DFT results

Calculations on the inclusion of four hexagonally stacked layers on (111) in Rh in Fm-3m (both faces together) with DFT (r2SCAN) (remark: rough) yield an expansion normal to the fault of 0.00 Å. With DFT (r2SCAN), we obtain for the coherent twin boundary with (111) as the twin plane in SiC (silicon carbide) in No. 216 (a rotation twin, under 2% tensile biaxial strain in the plane) an expansion normal to the fault of 0.008 Å and a step in an electron's potential energy across the fault (going towards the cation face) of 0.146 eV.